Simulation summary

| Crystal | Symmetry | System | experimental value | Theory | Remark | Result |
|---|---|---|---|---|---|---|
| C3Se2Cl4 | P21/m | V_C× defect (next to 2 C), 36-atom cell | - | r2SCAN+D3(BJ) | doubtful | total spin moment per cell 0.000 Bohr magnetons |
| GaAl2As3 (gallium aluminum arsenide) | Pmn21 | (100) surface plane, 10.0 Å film | - | HISS | doubtful: it includes the strain energy of another functional's geometry | E_surf 0.86 J m⁻² |
| Ta2WB6 | R-3m | - | - | r²SCAN | - | bulk modulus B_0 309 GPa |
| W5Ag2 | C2/m | - | - | GGA-PBEsol | - | lowest Γ-point phonon frequency excluding acoustic modes (imaginary reported as negative) 51.69 1/cm |
| Ti3NiGe2Si2 | Pm | Mo_Ti defect (6-fold site), 1 in 12 | - | HSE | - | N(E) within ~0.4 eV of E_F 0.390 states/eV per atom |
| YAu4 intermetallic | C2/m | - | - | HSE | - | calculated VBM–CBM gap 0.00 eV |
| RhPt2Zn intermetallic | R-3m | (10-10) surface plane, 7.9 Å film | - | HISS | doubtful | magnetization M 0.46 μB per atom |
| Hf3Zr6N (hafnium zirconium nitride) | Cmc21 | (110) surface plane, 8.3 Å film | - | r²SCAN | - | E_surf 1.87 J m⁻² |
| beta-Mn-type Pd3Ag2S | - | (001) surface plane, 7.2 Å film | - | GGA-PBEsol | - | E_surf 1.12 J m⁻² |
| MnPt2Cu6 intermetallic | C2/m | - | - | HSEsol | not the ground state | calculated VBM–CBM gap 0.00 eV |
| TiHf2NbC4 | P2/m | - | - | r2SCAN+SOC | - | N(E) within ~0.4 eV of E_F 0.229 states/eV per atom |
| Ca3Ga4Al2 intermetallic | C2/m | (010) surface plane, 6.6 Å film | - | r²SCAN | - | mean NN distance 2.778 Å; slab thickness between the outermost nuclei 4.683 Å; minimum interatomic distance 2.548 Å |
| TlCdAsBr6 | P312 | (11-20) surface plane, 6.9 Å film | - | r²SCAN | - | CBM depth below vacuum 3.85 eV |
| HfFeRhIn | F-43m | neutral Rh vacancy, 32-atom cell, from the pure elements | - | PET-OMat-S (machine-learned potential) | - | formation enthalpy 2.05 eV |
| Rh3Ge2 (rhodium germanide) | P-3m1 | Sn_Ge defect, 1 in 12 | - | HSE | - | substitution energy E_sub 0.75 eV |
| Nb2O3 (niobium oxide) | R-3 | (10-11) surface plane, 12.5 Å film | - | HSE | - | mean NN distance 1.988 Å; slab thickness between the outermost nuclei 11.38 Å; minimum interatomic distance 1.863 Å |
| Co2Pd2Ni intermetallic | R3m | (11-20) surface plane, 6.5 Å film | - | HSE | doubtful: it includes the strain energy of another functional's geometry | E_surf 1.24 J m⁻² |
| Ba2BiSbO6 | C2/m | - | - | HISS | - | calculated minimum direct band gap 4.588 eV |
| CsAlCl4 | Pnma | Te substituting for Cl (site 1 of 3), 1 in 32 | - | r²SCAN | - | substitution energy E_sub 3.40 eV |
| Fe2Ni7 intermetallic | P-31m | Mn_Ni defect (next to 6 Fe and 6 Ni), 1 in 21 | - | GGA-PBEsol | - | N(E) within ~0.4 eV of E_F 1.219 states/eV per atom; spin polarisation near the Fermi level -38.38 %; total spin moment per cell 29.9 Bohr magnetons; maximum atom-resolved spin moment 2.475 Bohr magnetons |
| CaNi2In2 | C2/m | (010) surface, 7.9 Å film | - | r²SCAN | - | E_surf 1.10 J m⁻² |
| ordered Ga0.5Al0.5As | P-3m1 | Zn_Ga defect, 1 in 9 | - | optB88-vdW | doubtful: it includes the strain energy of another functional's geometry | substitution energy E_sub 0.12 eV |
| Hf2TaMoSi2 (hafnium tantalum molybdenum silicide) | Pmc21 | Zr_Ta defect, 1 in 4 | - | HSE | - | N(E) within ~0.4 eV of E_F 0.261 states/eV per atom |
| HfTaS2Se2 | Cm | Bi_Se defect (next to 3 Ta), 1 in 12 | - | optB88-vdW | - | N(E) within ~0.4 eV of E_F 0.357 states/eV per atom |
| NiC4N2H8O4 | C2/m | - | - | GGA-PBEsol | - | magnetization M 0.11 μB per atom |
| ZrCd3 intermetallic | Pm-3m | Cd_Zr× defect, 32-atom cell | - | HSE | - | N(E) within ~0.4 eV of E_F 0.572 states/eV per atom |
| CuC4N2H4Cl2 | - | V_Cl× defect in a sheet, 26-atom cell, from the pure elements | - | WC | doubtful: it includes the strain energy of another functional's geometry | formation enthalpy 0.93 eV |
| NbPd3 intermetallic | Pmmn | - | - | r²SCAN | - | cell parameter a 4.574 Å; b-axis length 5.499 Å; c lattice constant 4.875 Å; ρ_calc 11.16 g/cm³; mean NN distance 2.749 Å; average distance from Pd to its 12 nearest neighbors 2.790 Å |
| monazite-type CaSeO4 | - | - | CaSeO4 (phase not stated): formation enthalpy -265.25 kcal/mol (298 K) | r²SCAN | - | enthalpy of formation -1.81 eV atom⁻¹ |
| Sc2ZrCo3 intermetallic | P-3m1 | - | - | GGA-PBEsol | doubtful | N(E) within ~0.4 eV of E_F 0.605 states/eV per atom |
| RbK2BiI6 (rubidium potassium bismuth iodide) | R3 | Sr_K defect (site 1 of 2), 1 in 8 | - | GGA-PBEsol | - | calculated largest energy gap near the Fermi level 2.804 eV; calculated HOMO-LUMO gap 0.000 eV |
| Ca2MgNi2 intermetallic | C2/m | Zn_Mg defect, 1 in 7 | - | GGA-PBEsol | - | N(E) within ~0.4 eV of E_F 0.498 states/eV per atom |